When an Ag substitutional on Cd (Ag_Cd) in SnAl2CdO6 in No. 164 (substitution level 1/4) is calculated with DFT-PBEsol (remark: doubtful: it relaxed to a cell whose proportions differ from the given one's by over 8%), the net spin moment of the cell is 1.779 μB and the largest spin moment on one atom is 0.680 μB. We ran DFT-r2SCAN on a neutral O vacancy defect (v_O) (site 2 of 3) in a sheet of CuGeO3 (copper germanate) (30-atom simulation cell) (remark: not the ground state) and found that its net spin moment of the cell is 6 μB and its largest spin moment on one atom is 0.687 μB. We ran DFT-PBEsol on a Mn substitutional on Hg (Mn_Hg) in coloradoite (mercury telluride) (substitution level 1/16) and found that its net spin moment of the cell is 4.926 μB and its largest spin moment on one atom is 4.175 μB. When an Al substitutional on Ge (Al_Ge) in GaNaGeS4 in No. 82 (substitution level 1/4) is calculated with r2SCAN+rVV10, the net spin moment of the cell is 0.926 μB and the largest spin moment on one atom is 0.092 μB. We ran DFT-r2SCAN on a Co substitutional on Zn (Co_Zn) in kesterite CZTS (substitution level 1/4) and found that its net spin moment of the cell is 3 μB and its largest spin moment on one atom is 2.299 μB. When an As substitutional on S (As_S) in FeLiCsS2 in No. 67 (substitution level 1/12) is calculated with DFT-PBEsol, the net spin moment of the cell is 20.96 μB and the largest spin moment on one atom is 3.145 μB. We ran DFT-HSE06 on Ga substituting for Fe in YFe2O4 in P2/m (1 in 8) and found that its net spin moment of the cell is 5 μB. When Te substituting for Y in scheelite-type YVO4 in I41/a (1 in 4) is calculated with DFT-r2SCAN, the net spin moment of the cell is 1 μB and the largest spin moment on one atom is 0.762 μB. We ran r2SCAN+D3(BJ) on a Hg substitutional on Sb (Hg_Sb) (3-fold site) in stibnite antimony trisulfide in No. 62 (substitution level 1/16) (remark: doubtful: the moment doesn't fit the electron count, so bands are partly filled on this k-mesh) and found that its net spin moment of the cell is 0.805 μB and its largest spin moment on one atom is 0.104 μB. We ran DD-r2SCANH on a neutral B vacancy defect (v_B) (site 1 of 2) in Ga2BP3 in No. 156 (48-atom simulation cell) (remark: doubtful) and found that its net spin moment of the cell is 1 μB. When a Te substitutional on I (Te_I) in PtBr2I2 in No. 65 (substitution level 1/10) is calculated with r2SCAN+D3(BJ)-ATM, the net spin moment of the cell is 1 μB and the largest spin moment on one atom is 0.503 μB. We ran DFT-PBEsol on a P substitutional on Se (P_Se) in HgCd2S2Se in No. 44 (substitution level 1/5) (remark: doubtful: the moment doesn't fit the electron count, so bands are partly filled on this k-mesh) and found that its net spin moment of the cell is 0.781 μB and its largest spin moment on one atom is 0.121 μB. When I substituting for Se in GeSe2 in C2/m (1 in 24) is calculated with TM (remark: doubtful: the moment doesn't fit the electron count, so bands are partly filled on this k-mesh), the net spin moment of the cell is 0.748 μB and the largest spin moment on one atom is 0.085 μB. When an Au substitutional on Zr (Au_Zr) in BaZrO3 (barium zirconate) in No. 140 (substitution level 1/8) is calculated with DFT-HSE06 (remark: doubtful), the net spin moment of the cell is 0.500 μB and the largest spin moment on one atom is 0.233 μB. We ran DFT-r2SCAN on a neutral Ga vacancy defect (v_Ga) (site 4 of 4) in Al3Ga4InN8 in No. 6 (64-atom simulation cell) and found that its net spin moment of the cell is 3 μB and its largest spin moment on one atom is 0.639 μB. When a neutral Lu vacancy defect (v_Lu) in NbLuSr2O6 double perovskite (40-atom simulation cell) is calculated with WC, the net spin moment of the cell is 3 μB and the largest spin moment on one atom is 0.465 μB. We ran rVV10 on a P substitutional on S (P_S) (site 2 of 3) in ordered GeS1.5Se0.5 in No. 8 (8.33% P-doped) and found that its net spin moment of the cell is 1 μB and its largest spin moment on one atom is 0.399 μB. When a Sb substitutional on Te (Sb_Te) in Cs2TeI4 in No. 139 (substitution level 1/4) is calculated with DFT-PBEsol, the net spin moment of the cell is 1 μB and the largest spin moment on one atom is 0.486 μB. When Sr2Ba4O5N in No. 5 (two dopants in close proximity) is calculated with B3LYP, the net spin moment of the cell is 2 μB and the largest spin moment on one atom is 0.937 μB. When a Zn substitutional on Cr (Zn_Cr) in NbCrBa2O6 in No. 225 (substitution level 1/4) is calculated with DFT-PBEsol (remark: not the ground state), the net spin moment of the cell is 8 μB and the largest spin moment on one atom is 2.167 μB. We ran GAM on Sb substituting for Te (site 1 of 3) in WMoSTe3 in Cm (1 in 12) (remark: doubtful) and found that its net spin moment of the cell is 0.471 μB and its largest spin moment on one atom is 0.078 μB. When an Y substitutional on Ca (Y_Ca) in cubic calcium metasilicate perovskite in No. 221 (12.5% Y-doped) is calculated with DFT-r2SCAN (remark: doubtful), the net spin moment of the cell is 0.105 μB and the largest spin moment on one atom is 0.025 μB. We ran BEEF-vdW on a neutral Sb vacancy defect (v_Sb) in USbTe in No. 129 (24-atom simulation cell) (remark: doubtful) and found that its net spin moment of the cell is 22.11 μB. When a Ba substitutional on Rb (Ba_Rb) (site 2 of 2) in ordered Rb0.8K0.2H in No. 166 (substitution level 1/12) is calculated with r2SCAN+D3(BJ) (remark: doubtful), the net spin moment of the cell is 0.325 μB and the largest spin moment on one atom is 0.032 μB.